Mo/Si-terminated tetragonal MoSi2(110) with one Si atom 4.5 Å below the surface replaced by Al by RPBE on rescaled rev-vdW-DF2 geometries (remark: the same calculation in rev-vdW-DF2 missed its lab check on pure metals) → substitution energy E_sub (Al on the Si site, elemental solid reference states) 0.17 eV
C54-TiSi2(111) slab with one Mo atom substituted at the Ti site 1.0 Å below its Si-terminated surface, shortest axis a, longest axis c by r2SCAN+rVV10 on rescaled rev-vdW-DF2 geometries (remark: the same calculation in rev-vdW-DF2 missed its lab check on pure metals; the clean surface is partly reconstructed) → substitution energy E_sub (Mo on the Ti site, elemental solid reference states) 0.35 eV, ΔE_seg (this site minus the equivalent site at 4.7 Å depth) -0.02 eV
one Mn atom in Ir(111) (substitutional site, top surface layer) by r2SCAN+rVV10 on rescaled rev-vdW-DF2 geometries (remark: the same calculation in rev-vdW-DF2 missed its lab check on pure metals) → substitutional incorporation energy of an isolated Mn atom, with the displaced Ir placed in solid Ir -4.60 eV, ΔE_seg (this site minus the equivalent site at 4.4 Å depth) -0.26 eV
Ge substituting for one Ru atom 2.3 Å beneath the stepped Ru(10-15) surface by BEEF-vdW on rescaled rev-vdW-DF2 geometries (remark: the same calculation in rev-vdW-DF2 missed its lab check on pure metals) → substitution energy E_sub (Ge on the Ru site, elemental solid reference states) -0.14 eV, ΔE_seg (this site minus the equivalent site at 3.9 Å depth) -0.32 eV
substitutional Cu (Ru site, 4.2 Å deep) in Ru/Si-terminated RuSi(110) (CsCl prototype) by rev-vdW-DF2 (remark: this method missed its lab check on pure metals) → substitution energy E_sub (Cu on the Ru site, elemental solid reference states) 2.16 eV
Mo on Ru's site in amorphous Ru80P20, mean over sites by RPBE on r2SCAN geometries (remark: not checked against measurements; a learned potential made the glass) → substitutional energy with respect to bulk molybdenum and bulk ruthenium -0.43 eV
O in place of one Si atom 4.5 Å below the Si-terminated IrSi(011) surface, axes b < a < c by r2SCAN+rVV10 on rescaled rev-vdW-DF2 geometries (remark: the same calculation in rev-vdW-DF2 missed its lab check on pure metals) → energy to replace one silicon atom with oxygen, using gaseous H2O minus H2 as the source and solid silicon as the sink 5.02 eV
Si_Nb defect 4.6 Å below the Nb(110) surface by RPBE on rescaled rev-vdW-DF2 geometries (remark: the same calculation in rev-vdW-DF2 missed its lab check on pure metals) → substitution energy E_sub (Si on the Nb site, elemental solid reference states) -1.03 eV